Computed values

compound & symmetry & method & result \\
\hline
TlSn4Se8 (thallium tin selenide) & R-3m, No. 166 & r2SCAN+rVV10 & volume 30 Å³/atom \\
sapphire (alumina) & - & r2SCAN+rVV10 & lattice thermal conductivity in its best direction at 300 K by the Boltzmann equation in r2SCAN 40.30 W/(m K) \\
intermetallic Ho4NiGa12 & Im-3m, No. 229 & r2SCAN, for the best-conducting or the mean polarisation & energy of the lowest plasmon for the best-conducting or the mean polarisation 14.60 eV \\
BiMg2InN4 (bismuth magnesium indium nitride) & Pmn2_1, No. 31 & DFT (r2SCAN) & density 6.08 g/cm³; energy above competing phases 212 meV/atom; cohesive energy 3.61 eV/atom \\